According to RPBE, Sr2RuNbO6 (C2/m) has a N(E) within ~0.2 eV of E_F of 0.328 states/eV per atom, a spin polarisation of the electronic states near the Fermi level of -81.96 % and a max. atomic spin moment m_s of 0.720 μB.

According to DFT (LDA), ordered Sn0.5Ge0.5 (P-3m1) has a N(E) within ~0.2 eV of E_F of 0.227 states/eV per atom and a mean magnitude of the group velocity on the Fermi surface of 4.603 10⁵ m/s.

At the DFT (PBEsol) level, Ba2SbTaO6 (P4/mmm) shows a N(E) within ~0.2 eV of E_F of 0.117 states/eV per atom, a Voigt–Reuss–Hill shear modulus of 65.51 GPa, a Hill Young's modulus E_H of 168.2 GPa, a C11 of 283.2 GPa, a C12 of 77.15 GPa and a C13 of 64.31 GPa.

According to DFT (PBEsol), orthorhombic PtSi (Pnma) has a N(E) within ~0.2 eV of E_F of 0.234 states/eV per atom.